At the HSE06 level, rhombohedral Ca<sub>2</sub>ZnSiTe (R3m, No. 160) (non-spin-polarized) shows a calculated band gap of 0.13 eV.